First-principles data

crystal & space group & system & measured & method & result \\
\hline
NaMgBi & P4/nmm & - & - & r²SCAN+rVV10 & crystallographic density D_x 5.01 g/cm^3; ΔE vs. competing phases -97 meV per atom; cohesive energy 2.35 eV per atom \\
Ba2SmMoO6 & C2/m & - & - & r²SCAN+U & crystallographic density D_x 6.66 g/cm^3; ΔE vs. competing phases -10 meV per atom \\
Li4BeCrN4 & I-4 & no spin & - & r²SCAN & crystallographic density D_x 2.72 g/cm^3; cohesive energy 3.98 eV per atom \\
Mg5Ni3Sb & C2 & - & - & r²SCAN & crystallographic density D_x 4.58 g/cm^3; ΔE vs. competing phases 45 meV per atom; cohesive energy 2.98 eV per atom; density of states at the Fermi level 0.32 per eV per atom \\
Li2 O4 Si1 Zn1 & I-42m & - & - & r²SCAN & crystallographic density D_x 3.56 g/cm^3; cohesive energy 5.06 eV per atom \\
Ba2 Br1 P1 & Fd-3m & - & Ba2 Br1 P1 (anti-α-NaFeO2 type, R-3m): density = 4.33 g/cm³ & r²SCAN+rVV10 & crystallographic density D_x 4.36 g/cm^3; ΔE vs. competing phases -61 meV per atom; cohesive energy 4.22 eV per atom \\
Al1 Au2 Mn1 & P4/mmm & - & - & r²SCAN & crystallographic density D_x 12.18 g/cm^3; ΔE vs. competing phases 41 meV per atom; cohesive energy 3.75 eV per atom; density of states at the Fermi level 0.34 per eV per atom \\
LaCdBiO & P4/nmm & - & - & GGA-PBE & crystallographic density D_x 8.10 g/cm^3; ΔE vs. competing phases 40 meV per atom; cohesive energy 4.29 eV per atom \\
Cu2NiO4 & P2/m & - & - & r²SCAN & crystallographic density D_x 5.30 g/cm^3; ΔE vs. competing phases 101 meV per atom; cohesive energy 4.14 eV per atom; density of states at the Fermi level 0.30 per eV per atom \\
Fe1 Ga2 O4 & P2_1/m & - & - & r²SCAN+U & crystallographic density D_x 4.68 g/cm^3; ΔE vs. competing phases 67 meV per atom \\
Cl1 Lu1 O1 & Pmmn & - & - & r²SCAN & crystallographic density D_x 5.75 g/cm^3; ΔE vs. competing phases 56 meV per atom; cohesive energy 6.11 eV per atom \\
Br6 Ce1 Cs2 & Fm-3m & - & - & r²SCAN & crystallographic density D_x 4.19 g/cm^3; ΔE vs. competing phases -58 meV per atom; cohesive energy 3.48 eV per atom \\
F6 Ir1 Mn1 & P-1 & - & - & r²SCAN+U & crystallographic density D_x 5.70 g/cm^3; ΔE vs. competing phases -24 meV per atom \\
AlB2-type NbB2 & P6/mmm & - & density = 6.9 g/cm³, cohesive energy = 480.3 kcal/mol (derived from the formation enthalpy) & r²SCAN & crystallographic density D_x 6.87 g/cm^3; ΔE vs. competing phases -69 meV per atom; cohesive energy 7.03 eV per atom; density of states at the Fermi level 0.33 per eV per atom \\
Cl1 Rh1 Te1 & P3m1 & - & - & r²SCAN+rVV10 & crystallographic density D_x 6.31 g/cm^3; ΔE vs. competing phases -35 meV per atom; cohesive energy 3.91 eV per atom \\
K1 Nb4 O6 & P4/mmm & - & - & GGA-PBE & crystallographic density D_x 5.83 g/cm^3; ΔE vs. competing phases -16 meV per atom; cohesive energy 6.59 eV per atom; density of states at the Fermi level 0.30 per eV per atom \\
Na3MnGaO3F2 & P3m1 & - & - & r²SCAN+U & crystallographic density D_x 4.11 g/cm^3; ΔE vs. competing phases 47 meV per atom \\
Al3 Cr1 O6 & R-3 & - & - & GGA-PBE & crystallographic density D_x 4.21 g/cm^3; ΔE vs. competing phases 13 meV per atom; cohesive energy 6.03 eV per atom \\
C1 Ta1 W3 & P4/nmm & nonmagnetic calculation & - & r²SCAN & crystallographic density D_x 17.60 g/cm^3; cohesive energy 8.17 eV per atom; density of states at the Fermi level 0.36 per eV per atom \\
chalcopyrite MnGeP2 & - & - & - & r²SCAN+rVV10 & crystallographic density D_x 3.86 g/cm^3; ΔE vs. competing phases 91 meV per atom; cohesive energy 3.91 eV per atom \\
AgAsS2 & Cc & - & AgAsS2 (smithite, C2/c): density = 4.926 g/cm³ (calculated from measured cell, X-ray) & GGA-PBE & crystallographic density D_x 4.70 g/cm^3; ΔE vs. competing phases 32 meV per atom; cohesive energy 3.00 eV per atom \\
NbTe4 & P4/mcc & - & - & r²SCAN & crystallographic density D_x 6.63 g/cm^3; ΔE vs. competing phases 19 meV per atom; cohesive energy 3.46 eV per atom; density of states at the Fermi level 0.29 per eV per atom \\
Ba1 Cu2 La2 O6 & I4/mmm & - & - & r²SCAN & crystallographic density D_x 6.88 g/cm^3; ΔE vs. competing phases 22 meV per atom; cohesive energy 5.64 eV per atom \\
Au1 Br1 I2 & P-1 & - & - & r²SCAN+D4 & crystallographic density D_x 6.18 g/cm^3 \\